Relaxed structures from a DFT study of interstitial H at the Sb core of the 90° Shockley partial in GaSb (F-43m)

They can include metastable forms and reference structures, such as a clean host or a free molecule. Learned potentials proposed many of the starting structures, and made any amorphous part.

The defect in the dipole's cell (Ga288HSb288), relaxed in r2SCAN:
577
Lattice="21.2393 -21.3152 0.0118 23.7565 21.3152 -0.032 0 0 17.3492" pbc="T T T"
Sb 22.117 -18.211 0.022
Ga 24.592 -17.315 0.018
Sb 24.48 -14.659 0.011
Sb 16.968 -14.646 0.019
Ga 19.475 -13.755 0.019
Ga 26.946 -13.73 0.002
Sb 11.88 -11.106 0.024
Sb 19.439 -11.091 0.011
Ga 21.947 -10.209 0.006
Sb 21.977 -7.548 0.004
Ga 31.877 -6.755 0.006
Ga 24.483 -6.658 -0.003
Ga 9.305 -6.625 0.019
Ga 16.978 -6.647 0
Sb 31.92 -4.126 0.001
Sb 9.215 -3.958 0.022
Sb 24.601 -3.997 -0.005
Sb 39.179 -4.048 0.026
Ga 4.151 -3.106 0.023
Ga 19.65 -3.108 -0.004
Sb 20.003 -0.459 -0.004
Sb 41.32 -0.465 0.002
Ga 1.238 0.447 0.043
Sb 38.344 3.043 0.019
Sb 22.854 3.106 -0.01
Sb 15.519 3.234 -0.003
Ga 25.38 4.008 -0.012
Ga 40.832 4.006 0.005
Ga 17.996 4.059 -0.005
Sb 33.102 6.579 0.013
Sb 18.067 6.692 -0.001
Sb 25.502 6.667 -0.007
Ga 28.026 7.543 -0.004
Ga 35.631 7.51 0.003
Ga 20.551 7.572 -0.008
Sb 20.573 10.219 -0.001
Sb 28.065 10.208 -0.003
Ga 15.606 11.058 0.016
Ga 23.062 11.112 -0.009
Ga 30.584 11.091 0.01
Sb 23.022 13.768 -0.007
Sb 30.557 13.763 -0.003
Ga 18.036 14.622 0.002
Ga 25.516 14.656 -0.01
Sb 25.41 17.314 -0.011
Ga 20.39 18.194 -0.003
Ga 34.414 -3.358 0.129
Sb 3.779 -0.449 0.104
Ga 8.6 0.43 0.082
Ga 38.787 0.379 0.108
Ga 33.081 3.877 0.052
Sb 15.575 13.695 0.053
Sb 34.352 -0.717 0.265
Ga 14.946 0.675 0.335
Ga 12.658 0.663 1.339
Sb 13.226 -3.863 2.005
Sb 11.877 3.154 2.024
Sb 30.628 -11.097 2.14
Ga 13.171 -6.553 2.097
Ga 15.853 -3.047 2.141
Sb 31.048 -0.486 2.125
Sb 23.71 -0.443 2.149
Ga 26.258 0.46 2.094
Sb 26.635 3.104 2.145
Ga 29.21 3.959 2.15
Ga 7.032 4.054 2.124
Ga 14.289 4.147 2.13
Ga 9.418 7.59 2.097
Sb 18.385 -18.201 2.192
Ga 20.871 -17.299 2.191
Sb 20.748 -14.644 2.182
Sb 28.188 -14.622 2.153
Ga 15.656 -13.798 2.189
Ga 23.239 -13.759 2.176
Sb 15.65 -11.109 2.175
Sb 23.194 -11.103 2.171
Ga 33.13 -10.28 2.154
Ga 10.623 -10.169 2.195
Ga 18.172 -10.209 2.182
Ga 25.683 -10.206 2.17
Sb 33.117 -7.655 2.154
Sb 25.704 -7.554 2.166
Sb 10.634 -7.47 2.183
Sb 18.207 -7.535 2.186
Ga 35.582 -6.756 2.247
Ga 20.734 -6.658 2.175
Ga 28.198 -6.677 2.154
Sb 5.458 -3.971 2.2
Sb 20.859 -3.994 2.18
Sb 28.293 -4.022 2.151
Ga 23.385 -3.094 2.162
Ga 30.786 -3.149 2.163
Ga 38.022 -3.06 2.201
Ga 7.966 -3.025 2.233
Sb 37.389 -0.503 2.165
Sb 16.406 -0.43 2.24
Ga 18.896 0.449 2.196
Ga 42.524 0.459 2.157
Sb 4.595 3.099 2.176
Sb 19.148 3.105 2.167
Ga 36.97 3.846 2.189
Ga 21.644 4.004 2.162
Sb 29.298 6.635 2.156
Sb 36.889 6.558 2.168
Sb 21.763 6.661 2.161
Sb 14.351 6.758 2.164
Ga 31.847 7.49 2.194
Ga 16.847 7.567 2.168
Ga 24.263 7.563 2.16
Sb 16.852 10.2 2.179
Sb 24.305 10.223 2.163
Sb 31.871 10.189 2.175
Ga 19.328 11.099 2.166
Ga 26.811 11.114 2.162
Sb 19.286 13.746 2.167
Sb 26.788 13.778 2.163
Ga 21.763 14.643 2.163
Ga 29.297 14.678 2.169
Sb 21.651 17.294 2.159
Ga 24.122 18.194 2.155
Sb 23.788 20.853 2.165
Sb 35.606 -4.125 2.321
Ga 5.086 0.456 2.256
Sb 34.321 2.982 2.264
Sb 7.676 -0.361 2.418
Ga 33.561 0.418 2.535
Sb 12.667 -0.379 3.87
Ga 12.075 -2.976 4.227
Ga 38.806 0.409 4.174
Ga 10.674 4.105 4.224
Sb 24.478 -14.657 4.346
Ga 19.483 -13.759 4.349
Ga 26.957 -13.768 4.336
Sb 19.445 -11.098 4.344
Sb 26.904 -11.122 4.332
Ga 29.386 -10.252 4.314
Ga 14.391 -10.163 4.332
Ga 21.951 -10.215 4.34
Sb 21.983 -7.555 4.337
Sb 29.378 -7.62 4.32
Sb 14.407 -7.468 4.305
Ga 31.878 -6.844 4.318
Ga 24.483 -6.658 4.332
Sb 31.881 -4.229 4.305
Sb 24.601 -4.002 4.327
Sb 39.216 -4.048 4.347
Ga 19.614 -3.085 4.345
Ga 27.106 -3.112 4.317
Sb 27.357 -0.457 4.304
Sb 41.339 -0.459 4.322
Ga 29.841 0.441 4.251
Ga 1.252 0.456 4.342
Sb 15.438 3.102 4.274
Sb 22.866 3.108 4.327
Sb 30.435 3.053 4.346
Sb 38.353 3.058 4.342
Sb 8.205 3.225 4.326
Ga 17.923 3.988 4.328
Ga 25.394 4.008 4.315
Ga 40.845 4.006 4.322
Sb 18.036 6.643 4.334
Sb 10.656 6.735 4.251
Sb 25.516 6.672 4.322
Ga 20.524 7.539 4.328
Ga 35.631 7.5 4.338
Ga 13.13 7.601 4.332
Ga 28.041 7.56 4.318
Sb 13.12 10.224 4.333
Sb 20.559 10.193 4.329
Sb 28.089 10.233 4.324
Ga 23.047 11.095 4.331
Ga 30.614 11.137 4.332
Sb 23.011 13.752 4.331
Sb 30.622 13.828 4.329
Ga 18.052 14.623 4.341
Ga 25.503 14.642 4.329
Sb 25.388 17.299 4.326
Ga 20.421 18.198 4.335
Sb 22.125 -18.205 4.359
Ga 24.602 -17.307 4.357
Sb 16.977 -14.649 4.35
Sb 11.88 -11.113 4.357
Ga 16.952 -6.61 4.352
Ga 9.388 -6.504 4.359
Sb 17.041 -3.936 4.361
Sb 9.412 -3.792 4.362
Ga 4.119 -3.119 4.357
Sb 3.762 -0.458 4.359
Sb 19.976 -0.437 4.418
Ga 15.151 0.43 4.389
Ga 22.522 0.457 4.354
Ga 33.072 3.869 4.433
Sb 33.096 6.573 4.392
Ga 15.617 11.053 4.352
Sb 15.597 13.682 4.375
Ga 34.3 -3.295 4.482
Ga 8.789 0.658 4.689
Sb 33.84 -0.702 4.995
Ga 11.071 0.648 5.695
Sb 31.18 -0.666 6.234
Sb 37.742 -0.479 6.421
Sb 11.822 3.138 6.372
Ga 9.428 7.576 6.439
Sb 18.371 -18.204 6.531
Ga 20.863 -17.306 6.53
Sb 20.742 -14.648 6.523
Sb 28.187 -14.613 6.521
Ga 23.236 -13.766 6.518
Ga 15.704 -13.746 6.514
Sb 15.672 -11.074 6.498
Sb 23.189 -11.108 6.512
Sb 30.631 -11.102 6.48
Ga 10.623 -10.173 6.524
Ga 18.192 -10.198 6.51
Ga 25.678 -10.217 6.499
Ga 33.119 -10.245 6.511
Sb 25.696 -7.567 6.5
Sb 33.113 -7.619 6.514
Sb 10.633 -7.475 6.525
Sb 18.225 -7.534 6.503
Ga 20.747 -6.658 6.504
Ga 28.191 -6.706 6.491
Ga 13.166 -6.556 6.494
Sb 28.26 -4.062 6.49
Sb 5.431 -4.004 6.516
Sb 20.871 -3.999 6.498
Sb 13.214 -3.863 6.482
Ga 30.753 -3.263 6.456
Ga 7.927 -3.052 6.511
Ga 23.396 -3.099 6.497
Ga 37.979 -3.147 6.502
Sb 23.731 -0.45 6.51
Ga 26.234 0.48 6.488
Ga 42.559 0.463 6.475
Sb 4.594 3.114 6.516
Sb 19.124 3.094 6.501
Sb 26.616 3.121 6.494
Ga 14.307 4.006 6.46
Ga 21.634 3.992 6.491
Ga 29.171 4.005 6.481
Ga 37.06 3.978 6.519
Ga 7.043 4.067 6.523
Sb 36.954 6.648 6.505
Sb 14.331 6.655 6.479
Sb 21.756 6.654 6.496
Sb 29.281 6.668 6.497
Ga 16.816 7.533 6.5
Ga 24.261 7.548 6.491
Ga 31.822 7.534 6.526
Sb 16.841 10.176 6.517
Sb 24.301 10.209 6.497
Sb 31.861 10.218 6.509
Ga 19.325 11.07 6.498
Ga 26.808 11.095 6.495
Sb 19.296 13.717 6.495
Sb 26.777 13.758 6.495
Ga 21.767 14.641 6.503
Ga 29.283 14.65 6.492
Sb 21.667 17.296 6.502
Ga 24.138 18.203 6.503
Sb 23.847 20.869 6.504
Ga 35.601 -6.788 6.558
Sb 35.578 -4.158 6.605
Ga 15.806 -3.007 6.553
Sb 7.339 -0.435 6.617
Ga 4.859 0.452 6.566
Ga 18.667 0.453 6.578
Sb 34.535 3.049 6.608
Sb 16.066 -0.347 6.735
Ga 35.293 0.479 6.874
Sb 11.067 -0.413 8.206
Ga 30.123 0.446 8.5
Ga 29.411 -10.208 8.649
Sb 14.441 -7.517 8.641
Ga 11.714 -3.007 8.554
Sb 27.536 -0.454 8.577
Ga 38.906 0.421 8.587
Sb 30.474 3.088 8.618
Ga 10.688 4.086 8.558
Sb 10.646 6.713 8.606
Ga 13.132 7.557 8.643
Sb 13.124 10.184 8.648
Sb 22.125 -18.207 8.701
Ga 24.599 -17.308 8.695
Sb 24.488 -14.651 8.686
Sb 16.972 -14.64 8.691
Ga 19.481 -13.751 8.692
Ga 26.954 -13.717 8.677
Sb 11.881 -11.101 8.696
Sb 19.441 -11.088 8.686
Sb 26.919 -11.076 8.671
Ga 14.403 -10.196 8.67
Ga 21.95 -10.206 8.68
Sb 29.426 -7.563 8.66
Sb 21.98 -7.545 8.679
Ga 24.488 -6.655 8.671
Ga 31.92 -6.701 8.676
Ga 9.305 -6.623 8.694
Ga 16.978 -6.646 8.675
Sb 31.969 -4.051 8.669
Sb 39.207 -4.092 8.654
Sb 9.214 -3.957 8.697
Sb 17.099 -3.984 8.668
Sb 24.607 -3.993 8.668
Ga 4.155 -3.108 8.703
Ga 19.648 -3.107 8.672
Ga 27.118 -3.096 8.653
Sb 20 -0.458 8.672
Sb 41.399 -0.465 8.654
Ga 1.262 0.452 8.739
Ga 22.51 0.462 8.655
Sb 8.268 3.108 8.662
Sb 22.852 3.109 8.666
Sb 38.354 3.054 8.688
Sb 15.518 3.233 8.671
Ga 33.082 3.902 8.713
Ga 25.378 4.012 8.661
Ga 40.848 4.014 8.676
Ga 17.995 4.06 8.668
Sb 33.1 6.598 8.683
Sb 18.067 6.693 8.67
Sb 25.5 6.67 8.667
Ga 28.024 7.547 8.67
Ga 35.631 7.516 8.668
Ga 20.551 7.572 8.667
Sb 20.573 10.219 8.672
Sb 28.063 10.211 8.671
Ga 15.61 11.05 8.686
Ga 23.063 11.108 8.667
Ga 30.582 11.093 8.681
Sb 15.584 13.685 8.72
Sb 23.026 13.763 8.67
Sb 30.556 13.764 8.671
Ga 18.056 14.584 8.659
Ga 25.519 14.653 8.669
Sb 25.416 17.311 8.67
Ga 20.407 18.183 8.667
Ga 34.473 -3.262 8.821
Sb 3.794 -0.449 8.792
Ga 8.597 0.43 8.759
Ga 14.944 0.674 9.01
Sb 35.004 -0.682 9.308
Ga 12.656 0.662 10.014
Sb 37.611 -0.651 10.628
Sb 13.226 -3.862 10.68
Sb 31.082 -0.497 10.748
Sb 11.877 3.153 10.698
Sb 28.188 -14.622 10.828
Sb 15.648 -11.109 10.849
Sb 23.197 -11.1 10.845
Sb 30.625 -11.1 10.814
Ga 33.125 -10.287 10.825
Ga 25.687 -10.203 10.843
Sb 33.111 -7.663 10.826
Sb 25.711 -7.551 10.838
Ga 20.734 -6.658 10.848
Ga 28.206 -6.672 10.826
Ga 13.171 -6.552 10.771
Sb 28.299 -4.016 10.822
Ga 38.005 -3.265 10.844
Ga 30.795 -3.156 10.839
Ga 23.387 -3.093 10.834
Ga 15.853 -3.046 10.816
Sb 23.72 -0.442 10.817
Ga 26.273 0.46 10.756
Ga 42.519 0.467 10.841
Sb 19.147 3.107 10.841
Sb 26.636 3.107 10.816
Ga 36.937 3.851 10.843
Ga 21.643 4.007 10.838
Ga 29.21 3.963 10.82
Ga 7.033 4.054 10.8
Ga 14.289 4.146 10.804
Sb 29.297 6.639 10.828
Sb 36.884 6.563 10.834
Sb 21.761 6.664 10.838
Sb 14.352 6.756 10.838
Ga 9.417 7.588 10.771
Ga 16.848 7.561 10.841
Ga 24.262 7.563 10.837
Sb 24.304 10.222 10.841
Sb 31.869 10.197 10.847
Ga 19.33 11.094 10.843
Ga 26.811 11.113 10.84
Sb 19.288 13.74 10.846
Sb 26.788 13.777 10.841
Ga 21.765 14.637 10.839
Ga 29.298 14.676 10.846
Sb 21.652 17.29 10.836
Ga 24.123 18.193 10.833
Sb 23.783 20.853 10.85
Sb 18.388 -18.196 10.867
Ga 20.877 -17.296 10.868
Sb 20.749 -14.642 10.857
Ga 15.655 -13.799 10.859
Ga 23.242 -13.757 10.851
Ga 10.623 -10.167 10.868
Ga 18.171 -10.21 10.856
Sb 10.634 -7.468 10.857
Sb 18.207 -7.535 10.86
Ga 35.588 -6.819 10.928
Sb 5.459 -3.973 10.88
Sb 20.86 -3.993 10.853
Ga 7.967 -3.026 10.911
Sb 16.405 -0.429 10.915
Ga 5.091 0.456 10.942
Ga 18.894 0.451 10.872
Sb 34.285 3.005 10.936
Sb 4.597 3.099 10.854
Ga 31.843 7.502 10.866
Sb 16.855 10.193 10.851
Sb 35.563 -4.192 11.01
Sb 7.679 -0.362 11.098
Ga 33.535 0.436 11.192
Sb 12.667 -0.379 12.545
Ga 12.076 -2.976 12.902
Sb 41.234 -0.465 12.946
Ga 29.87 0.441 12.885
Ga 38.659 0.443 12.935
Sb 15.437 3.103 12.949
Ga 10.674 4.103 12.898
Sb 10.655 6.731 12.924
Sb 22.125 -18.207 13.037
Ga 24.601 -17.308 13.033
Sb 16.967 -14.655 13.024
Sb 24.477 -14.658 13.021
Ga 19.477 -13.764 13.023
Ga 26.955 -13.769 13.011
Sb 11.881 -11.111 13.03
Sb 19.442 -11.102 13.018
Sb 26.902 -11.123 13.007
Ga 29.384 -10.254 12.989
Ga 14.392 -10.162 13.007
Ga 21.949 -10.217 13.013
Sb 21.982 -7.557 13.009
Sb 29.375 -7.621 12.994
Sb 14.408 -7.467 12.979
Ga 31.876 -6.849 12.994
Ga 24.484 -6.658 13.003
Ga 16.953 -6.609 13.027
Ga 9.389 -6.506 13.035
Sb 31.877 -4.233 12.985
Sb 39.206 -4.062 13.048
Sb 24.603 -4.001 12.997
Sb 17.043 -3.935 13.035
Sb 9.414 -3.794 13.038
Ga 4.116 -3.119 13.034
Ga 19.615 -3.084 13.018
Ga 27.109 -3.108 12.989
Sb 3.752 -0.46 13.04
Sb 27.377 -0.453 12.965
Ga 1.237 0.453 13.03
Ga 22.528 0.457 13.023
Sb 22.867 3.107 13
Sb 30.436 3.059 13.015
Sb 38.317 3.09 13.005
Sb 8.206 3.223 13.001
Ga 17.923 3.988 13.004
Ga 25.396 4.006 12.99
Ga 40.839 3.998 12.994
Sb 18.036 6.643 13.01
Sb 25.517 6.67 12.997
Ga 20.523 7.542 13.007
Ga 35.63 7.503 13.012
Ga 13.128 7.597 13.005
Ga 28.042 7.557 12.995
Sb 13.117 10.218 13.006
Sb 20.556 10.197 13.011
Sb 28.09 10.231 13
Ga 15.62 11.028 13.028
Ga 23.046 11.096 13.009
Ga 30.614 11.136 13.01
Sb 23.008 13.753 13.011
Sb 30.623 13.826 13.006
Ga 18.05 14.606 13.024
Ga 25.501 14.641 13.006
Sb 25.385 17.298 13.005
Ga 20.406 18.197 13.001
Sb 19.98 -0.437 13.09
Ga 15.15 0.431 13.064
Ga 33.059 3.899 13.112
Sb 33.091 6.593 13.065
Sb 15.602 13.652 13.061
Ga 34.292 -3.288 13.164
Ga 8.792 0.657 13.366
Sb 33.794 -0.692 13.611
Ga 11.073 0.649 14.371
Sb 31.136 -0.671 14.912
Sb 11.824 3.139 15.047
Ga 30.745 -3.279 15.143
Ga 14.307 4.007 15.135
Ga 9.426 7.571 15.112
Sb 18.353 -18.207 15.205
Ga 20.851 -17.314 15.202
Sb 20.733 -14.655 15.198
Sb 28.184 -14.616 15.195
Ga 23.229 -13.772 15.192
Ga 15.703 -13.746 15.193
Sb 15.672 -11.074 15.172
Sb 23.183 -11.113 15.186
Sb 30.626 -11.109 15.154
Ga 33.114 -10.255 15.185
Ga 10.624 -10.176 15.2
Ga 18.192 -10.198 15.184
Ga 25.673 -10.222 15.173
Sb 25.688 -7.571 15.173
Sb 33.1 -7.632 15.191
Sb 10.634 -7.478 15.2
Sb 18.225 -7.535 15.177
Ga 35.592 -6.81 15.229
Ga 20.748 -6.658 15.177
Ga 28.181 -6.71 15.165
Ga 13.167 -6.557 15.169
Sb 28.249 -4.065 15.165
Sb 5.432 -4.006 15.19
Sb 20.872 -3.999 15.171
Sb 13.215 -3.864 15.156
Ga 37.952 -3.157 15.203
Ga 7.927 -3.053 15.186
Ga 23.398 -3.101 15.169
Ga 15.807 -3.007 15.228
Sb 23.737 -0.451 15.178
Sb 37.697 -0.49 15.19
Ga 42.455 0.448 15.151
Ga 4.861 0.451 15.238
Ga 26.243 0.476 15.154
Sb 4.595 3.112 15.191
Sb 19.125 3.094 15.176
Sb 26.617 3.118 15.168
Ga 21.636 3.99 15.166
Ga 29.173 3.997 15.16
Ga 37.046 3.987 15.214
Ga 7.043 4.065 15.197
Sb 14.331 6.656 15.155
Sb 21.757 6.652 15.172
Sb 29.283 6.662 15.173
Sb 36.952 6.655 15.182
Ga 16.817 7.531 15.179
Ga 24.262 7.547 15.167
Ga 31.823 7.533 15.21
Sb 16.841 10.173 15.2
Sb 24.301 10.208 15.172
Sb 31.862 10.216 15.188
Ga 19.32 11.08 15.181
Ga 26.809 11.093 15.17
Sb 19.284 13.729 15.19
Sb 26.777 13.756 15.17
Ga 21.757 14.649 15.177
Ga 29.283 14.648 15.168
Sb 21.649 17.307 15.178
Ga 24.123 18.207 15.174
Sb 23.779 20.867 15.165
Sb 35.561 -4.186 15.271
Sb 7.34 -0.437 15.291
Ga 18.67 0.453 15.251
Sb 34.523 3.065 15.266
Sb 16.068 -0.346 15.41
Ga 35.261 0.495 15.438
H 32.765 -0.653 16.904
Sb 11.069 -0.414 16.881
Ga 11.715 -3.008 17.229
Ga 30.085 0.433 17.2
Ga 10.688 4.087 17.233
Sb 26.904 -11.091 17.346
Ga 14.402 -10.198 17.346
Ga 29.394 -10.234 17.323
Sb 29.392 -7.597 17.335
Sb 14.441 -7.519 17.316
Sb 17.1 -3.985 17.342
Ga 27.11 -3.101 17.333
Sb 27.508 -0.458 17.266
Ga 22.516 0.458 17.326
Sb 8.269 3.108 17.336
Sb 30.467 3.074 17.3
Sb 10.646 6.714 17.281
Ga 13.132 7.558 17.318
Sb 13.122 10.186 17.324
